DFT results

Formula; Symmetry; Functional; Heat of formation [eV/atom]
Ni6GeB2; Immm, No. 71; r2SCAN meta-GGA; -0.24
Li2NiO3; C2/c; r2SCAN+U; -1.51